CuNaSe [Cmcm, No. 63], external pressure of 4 GPa by DD-PBE0 -> calculated band-gap energy 2.43 eV
SnZnAg2Te4 [I-4, No. 82], +1.5% (001) biaxial strain by evGW0@r2SCAN -> calculated band-gap energy 0.79 eV
Cr3VS6 [R-3, No. 148] by HISS (remark: not the ground state) -> calculated band-gap energy 1.96 eV
AlP [P42/mnm, No. 136], under uniaxial strain of +3% in the [001] direction by HSE06 -> calculated band-gap energy 2.10 eV [experimental value: unstrained AlP (cubic, F-43m): band gap = 2.42 eV]
GaNiSrGe2 [I4mm, No. 107], same cell size and shape as SrNiSnGe2 by HSE06 -> calculated band-gap energy 0.00 eV
Rh2ZrHf3 [P4/mmm, No. 123] by PBEsol+DMFT -> calculated band-gap energy 0.00 eV
Bi2Ga2Fr2O [C2/m, No. 12] by r2SCANh -> calculated band-gap energy 0.68 eV
Zn2AuCaSi [I4mm, No. 107], uniaxially strained by -3.6% along [100], zero transverse strain by HSE06 -> calculated band-gap energy 0.00 eV
TiHfNi [Fmmm], on the lattice of TiTaNi by PBEsol -> calculated band-gap energy 0.00 eV
Ru2MoTi3 [P4/mmm, No. 123] by WC -> calculated band-gap energy 0.00 eV
Zn4As2IBr [I-4, No. 82], +0.8% (100) biaxial strain by evGW0@r2SCAN -> calculated band-gap energy 2.45 eV
In4B2As3Sb3 [P3m1, No. 156] by r2SCAN+SOC -> calculated band-gap energy 0.00 eV
ThSi2-type YSi2 [I41/amd, No. 141] by HISS -> calculated band-gap energy 0.00 eV [experimental value: YSi2 (phase not stated): band gap = 0 eV (metallic, no gap)]
LaHBrI [R3m, No. 160], same cell size and shape as LaFBrI by DD-PBE0 -> calculated band-gap energy 5.04 eV
CaLiP [P4/nmm, No. 129] by HSE06 -> calculated band-gap energy 1.83 eV
ZnCoZr [Imma, No. 74] by PBEsol -> calculated band-gap energy 0.00 eV
Pd3Pt2 [I4/mmm, No. 139] by PBEsol -> calculated band-gap energy 0.00 eV
CuAuLaCa [Amm2, No. 38] by HSE12s -> calculated band-gap energy 0.00 eV
K2InBiI5Br [P1] by HSE06 -> calculated band-gap energy 2.01 eV
Ta3AlC2 [P63/mmc], at 8 GPa by PBEsol -> calculated band-gap energy 0.00 eV
PdNiGe [P4/nmm], +1% uniaxial strain along [110] by r2SCAN+rVV10 -> calculated band-gap energy 0.00 eV
In5N4P [R3m, No. 160] by PBEsol -> calculated band-gap energy 0.00 eV
Ni2Ti [Cmcm, No. 63] by WC -> calculated band-gap energy 0.00 eV
SiSn [P-6m2], +2% biaxial strain in the (0001) plane, other dimensions held by SCAN (remark: doubtful: the gap is so narrow that the bands may be crossed or inverted) -> calculated band-gap energy 0.09 eV
GaIn3As2P2 [Pmm2, No. 25] by HISS -> calculated band-gap energy 1.48 eV
Cu4AgAl5 [P4/mmm] by HSE06 -> calculated band-gap energy 0.00 eV
YSc2In3S6 [C2/m] by mTASK -> calculated band-gap energy 1.52 eV
PdYLiGe [F-43m, No. 216] by HSE06 -> calculated band-gap energy 0.62 eV
TaSrNO2 [Ima2, No. 46] by sX-LDA -> calculated band-gap energy 1.35 eV [experimental value: TaSrNO2 (I4/mcm): optical gap = 2.1 eV (powder, diffuse reflectance onset)]
BiCd2SbO6 [R-3, No. 148] by r2SCAN+rVV10 -> calculated band-gap energy 2.62 eV
SnCdNa2Se3S [P1, No. 1] by r2SCAN -> calculated band-gap energy 1.98 eV
AgPtLa2 [P4/mmm, No. 123] by HISS -> calculated band-gap energy 0.00 eV